DFT results

Task: estimate the transition-state theory on rev-vdW-DF2//r²SCAN+rVV10 result for the reaction O-H* + Ru(cymene)(chd) → O-Ru(cymene)(chd·H)* (Ru(cymene)(chd) = (1,3-cyclohexadiene)(p-cymene)ruthenium) on O-terminated TiN(111) with 1 ML O on the sites of the next N layer and H on 1/3 of the O atoms (0.93 nm² supercell, gas pressure 10 Pa) (remark: this method missed its lab check on sticking probabilities; a higher saddle may lie on the way; crowded by its periodic images; the product can fall back, so it assumes a further step that takes 1 s).
Answer: log10 of net reaction events per site per second at 150 °C, disregarding competing reactions -10.3, log10 of net reaction events per site per second at 250 °C, disregarding competing reactions -11.2, log10 of net reaction events per site per second at 350 °C, disregarding competing reactions -11.8 and log10 of net reaction events per site per second at 450 °C, disregarding competing reactions -12.2

Task: estimate the transition-state theory on HSE06-D3(BJ)//r²SCAN+rVV10 result for the reaction O-H* + Ru(PhEt)(Et-chd) → O-Ru(PhEt)(Et-chd·H)* (Ru(PhEt)(Et-chd) = (1-ethyl-1,4-cyclohexadiene)(ethylbenzene)ruthenium) on (101) face of α-cristobalite (SiO2) bearing 4.9 single silanol groups per square nanometer (1.63 nm² supercell, gas pressure 10 Pa) (remark: r2SCAN+rVV10 missed its lab check on sticking probabilities; a lower path may exist).
Answer: Arrhenius parameter Ea for the rate constant from the adsorbed state at 250 °C 1.13 eV, log10 of the first-order rate constant for reaction of the adsorbed species, in s⁻¹, at 250 °C 1.6, log10(k_rev/s⁻¹) at 250 °C 8.6 and log10 of the forward rate per site in s⁻¹ at 250 °C, ignoring the reverse reaction -3.9

Task: estimate the transition-state theory on rev-vdW-DF2//r²SCAN+rVV10 result for the reaction MoO2Cl2 → MoO2Cl* + Cl* at a full inhibitor layer of (dimethylamino)trimethylsilane (bound by SiMe3(NMe2) → SiC5H14N* + ½ H2; 2.0 per nm²) on pristine tetragonal W2N(001) adopting the β-Mo2N structure (1.46 nm² supercell, gas pressure 10 Pa) (remark: not checked against measurements; from a constrained structure, not a true saddle; its electronic state is in doubt; the product can fall back, so it assumes a further step that takes 1 s; the slab has a lower form; with estimated vibrations).
Answer: log10 of net reaction events per site per second at 250 °C, disregarding competing reactions -1.4, log10 of net reaction events per site per second at 400 °C, disregarding competing reactions -0.9 and log10 of net reaction events per site per second at 550 °C, disregarding competing reactions -0.6

Q: What does r²SCAN+rVV10 give for MoCl5 adsorbed on a full inhibitor layer of (dimethylamino)trimethylsilane (bound by SiMe3(NMe2) → SiC5H14N* + ½ H2; 2.0 per nm²), less one molecule per cell, on Cu (100), bare (A = 1.01 nm² per cell)?
A: The shortest distance from the molecule's Cl to the surface's Cu is 2.39 Å, the shortest distance from the molecule's Mo to the surface's Cu is 2.65 Å, the elevation of the precursor's Mo above the highest non-hydrogen atom of the undisturbed layer is -2.4 Å and the Bader charge of the adsorbate is -1.47 e.

Q: What does HSE06-D3(BJ)//r²SCAN+rVV10 give for MoO2Cl2 adsorbed on a full inhibitor layer of bis(dimethylamino)dimethylsilane (bound by SiMe2(NMe2)2 + H* → SiC4H12N* + C2H7N; 1.7 per nm²), less one molecule per cell, on amorphous HfO2 with 6.7 OH/nm² (A = 1.19 nm² per cell) (remark: not checked against measurements; includes a rearrangement of the surface; one patch of a glass that a learned potential made)?
A: The ΔE_ads for the molecularly adsorbed state (negative = stable) is -1.58 eV.

Task: estimate the transition-state theory on rev-vdW-DF2//r²SCAN+rVV10 result for the reaction Ru(EtCp)2 → C14H17Ru* + H* (by C-H scission; Ru(EtCp)2 = bis(ethylcyclopentadienyl)ruthenium) at a full inhibitor layer of butanethiol (bound by BuSH → C4H9S* + ½ H2; 7.0 per nm²), less one molecule per cell, on Rh (111), bare (0.99 nm² supercell, gas pressure 10 Pa) (remark: not checked against measurements; a higher saddle may lie on the way; its electronic state is in doubt; r2SCAN+rVV10's magnetism here may be an artefact; the reference layer relaxed to a lower form; with estimated vibrations).
Answer: Arrhenius parameter Ea for the rate constant from the adsorbed state at 250 °C 3.78 eV, log10 of the first-order rate constant for reaction of the adsorbed species, in s⁻¹, at 250 °C -23.4, log10(k_rev/s⁻¹) at 250 °C 9.7 and decadic logarithm of the reaction probability per incident molecule at 250 °C -36.7

Task: estimate the r²SCAN+rVV10 result for the reaction Ru(tmm)(CO)3 → C7H5O3Ru* + H* (by C-H scission; Ru(tmm)(CO)3 = tricarbonyl(trimethylenemethane)ruthenium) at a full inhibitor layer of 1,3-diisopropylimidazol-2-ylidene (bound by IiPr → C9H15N2* + ½ H2; 1.9 per nm²), less one molecule per cell, on Ru (0001), bare (A = 1.57 nm² per cell) (remark: other bonds change too).
Answer: Bader charge on the reacting Ru atom in the transition state 0.09 e, Bader charge on the reacting C atom in the transition state -0.36 e and Bader charge on the reacting H atom in the transition state -0.05 e

Q: What does rev-vdW-DF2//r²SCAN+rVV10 give for the reaction O-H* + Hf(NMe2)4 → O-Hf(NMe2)3* + HNMe2 (Hf(NMe2)4 = tetrakis(dimethylamido)hafnium) at a full inhibitor layer of (dimethylamino)trimethylsilane (bound by SiMe3(NMe2) + H* → SiC3H9* + C2H7N; 3.3 per nm²), less one molecule per cell, on OH/H-terminated Si0.5Ge0.5(100) (Si-OH and Ge-H on every dimer, alternating from side to side along the row) (A = 1.22 nm² per cell) (remark: not checked against measurements; from a constrained structure, not a true saddle; one random arrangement of the alloy)?
A: The ETS relative to the separated reactants is -0.45 eV and the activation barrier relative to the adsorbed state is 0.18 eV.

Task: estimate the transition-state theory on r²SCAN+rVV10 result for the reaction N-H* + MoO2Cl2 → N-MoO2Cl* + HCl on 2×1 reconstruction of Si(100) with one NH2 and one H coadsorbed on each dimer and NH2 at the same end of every dimer in a row (1.18 nm² supercell, gas pressure 10 Pa) (remark: this method missed its lab check on sticking probabilities; the adsorbed by-product has given its proton to another atom).
Answer: log10 of net reaction events per site per second at 150 °C, disregarding competing reactions 3.1, log10 of net reaction events per site per second at 250 °C, disregarding competing reactions 2.9, log10 of net reaction events per site per second at 350 °C, disregarding competing reactions 2.7 and log10 of net reaction events per site per second at 450 °C, disregarding competing reactions 2.4

Task: estimate the transition-state theory on optB88-vdW//r²SCAN+rVV10 result for the reaction Mo(CO)6 → Mo(CO)5* + CO* at a full inhibitor layer of diethyl sulfide (bound by Et2S → C2H5S* + C2H5*; 2.6 per nm²) on bare Mo(110) (1.54 nm² cell, gas at 10 Pa) (remark: not checked against measurements; from a constrained structure, not a true saddle; other bonds change too; the inhibitors move aside, over an unknown barrier; the top may be a constrained point on the way into the layer; with estimated vibrations).
Answer: log10 of net reaction events per site per second at 150 °C, disregarding competing reactions -12.3, log10 of net reaction events per site per second at 250 °C, disregarding competing reactions -10.6 and log10 of net reaction events per site per second at 350 °C, disregarding competing reactions -9.4

Task: estimate the r²SCAN+rVV10 result for the reaction O-H* + Mo(PhEt)2 → O-Mo(PhEt)(PhEt·H)* (Mo(PhEt)2 = bis(ethylbenzene)molybdenum) on beta-Si3N4 (0001) with 6.0 OH and 6.0 NH groups per nm² (A = 1.50 nm² per cell) (remark: the slab has a lower form).
Answer: H–C separation at the saddle point for the bond that forms 1.14 Å, Mo–O separation at the saddle point for the bond that forms 3.09 Å, dTS(O–H) of the bond cleaved in the reaction 1.96 Å, minimum possible magnitude of the transition state's imaginary frequency 250 cm^-1 and ZPE correction to the transition-state energy, relative to the separated reactants 0.02 eV

Q: What does optB88-vdW//r²SCAN+rVV10 give for the reaction [C2H5O]* + Hf(NMe2)4 → NMe2* + [C2H5O]Hf(NMe2)3 (Hf(NMe2)4 = tetrakis(dimethylamido)hafnium) at a full inhibitor layer of ethanol (bound by EtOH → C2H5O* + H*; 5.1 per nm²) on bare C54-TiSi2(001) slab (A = 1.57 nm² per cell) (remark: not checked against measurements; a surface atom is drawn up, over an unknown barrier; the slab has a lower form)?
A: The ΔE, separated reactants → separated products is -0.02 eV.

Task: estimate the r²SCAN+rVV10 result for the reaction MoO2Cl2 → MoO2Cl* + Cl* at a full inhibitor layer of (dimethylamino)trimethylsilane (bound by SiMe3(NMe2) → SiC5H14N* + H*; 2.7 per nm²) on clean CoSi2(111) whose top three atomic planes are Si, Co and Si, in that order (A = 1.10 nm² per cell) (remark: not checked against measurements; the inhibitors move aside, over an unknown barrier).
Answer: reaction energy from the separated reactants to the adsorbed products -1.80 eV

Task: estimate the optB88-vdW//r²SCAN+rVV10 result for the reaction SiMe2(NMe2)2 → C6H17N2Si* + H* (by C-H scission, with the H going to the surface's N; SiMe2(NMe2)2 = bis(dimethylamino)dimethylsilane) on bare cubic TaN(100), distorted (A = 1.54 nm² per cell) (remark: r2SCAN+rVV10 missed its lab check on barriers; a structure isn't fully relaxed; its electronic state is in doubt; the ideal slab's distortion is peculiar to this cell).
Answer: activation barrier relative to the adsorbed state 0.93 eV and ETS relative to the separated reactants -1.30 eV

Q: What does transition-state theory on r²SCAN+rVV10 give for the reaction C7H18NO2Si* → C3H8N* + C4H10O2Si* at a full inhibitor layer of (3-aminopropyl)triethoxysilane (bound by APTES → SiC7H18NO2* + C2H5O*; 1.3 per nm²) on W (110), bare (A = 1.48 nm² per cell) (remark: this method missed its lab check on layers' densities and losses; faster ways of decomposing weren't searched; the product can fall back, so it assumes a further step that takes 1 s; the products may lie far above their lowest places; with estimated vibrations)?
A: The log10 of net reaction events per site per second at 150 °C, disregarding competing reactions is -0.4, the log10 of net reaction events per site per second at 250 °C, disregarding competing reactions is -0.4, the log10 of net reaction events per site per second at 350 °C, disregarding competing reactions is -0.4 and the log10 of net reaction events per site per second at 450 °C, disregarding competing reactions is -0.4.

Task: estimate the rev-vdW-DF2//r²SCAN+rVV10 result for MoO2Cl2 adsorbed on a full inhibitor layer of butylphosphonic acid (bound by BuPO3H2 → PC4H10O3* + H*; 2.8 per nm²), less one molecule per cell, on OH-covered wurtzite CoO(0001) (5.7 bridging OH/nm²) as a model for the native oxide on Co (A = 1.40 nm² per cell) (remark: not checked against measurements; includes a rearrangement of the surface; this method nearly closes the oxide's gap).
Answer: ΔE_ads for the molecularly adsorbed state (negative = stable) -1.83 eV